| Compound | Symmetry | Case | Method | Remark | Result |
|---|---|---|---|---|---|
| Mg3AuAg2 | P4/mmm | - | PBEsol | - | calculated bandgap 0.00 eV |
| ζ-diniobium pentoxide | - | H-on-O substitution (next to 3 Nb), site fraction 1/20 | PBEsol | doubtful: the moment doesn't fit the electron count, so bands are partly filled on this k-mesh | M_tot per cell 0.853 Bohr magnetons; maximum local spin moment 0.120 Bohr magnetons |
| LaZn₄ | #63 | neutral Zn monovacancy (site 1 of 3), Zn-rich limit, 30-atom supercell | optB88-vdW | doubtful: it includes the strain energy of another functional's geometry | formation energy E_f 1.33 eV |
| HHfITe | #160 | freestanding sheet, 2-layer slab | rVV10 | doubtful | VBM depth below vacuum 3.48 eV |
| AlGa₂In₃Sb₆ | #6 | Si-on-Sb substitution (next to 1 Ga and 3 In), site fraction 1/12 | HSE06 | - | substitutional energy 1.32 eV |
| YbRh₂Si₂ (ytterbium dirhodium disilicide) | #139 | neutral Rh monovacancy, 25 atoms per supercell, pure elements as reference | MACE-MPA-0 (machine-learned potential) | - | formation energy E_f 2.78 eV |
| AuCuSi(110) surface | #216 | 10.1 Å slab | HSE06 | - | calculated bandgap 0.00 eV |
| Ca₃S₈Sc₃Zn | #166 | P-on-S substitution (6-fold site), site fraction 1/16 | r2SCAN | - | substitutional energy 1.26 eV |
| AuKSe(100) surface | #63 | 9.7 Å slab | TPSS | doubtful: it includes the strain energy of another functional's geometry | surface energy 0.15 J m⁻² |
| Ag₂F₇GaMg weberite | - | Br-on-F substitution (next to 1 Ga), site fraction 1/28 | HSE06 | - | substitutional energy 2.18 eV |
| B2 AgLa | - | In-on-Ag substitution, site fraction 1/16 | optB88-vdW | - | near-Fermi-level density of states (DOS, window half-width ≈ 0.4 eV) 1.145 states/eV per atom |
| Ge9Si7 | P3m1 | Sb substituting for Ge (site 6 of 9), 1 in 27 | PBEsol | - | substitutional energy 0.90 eV |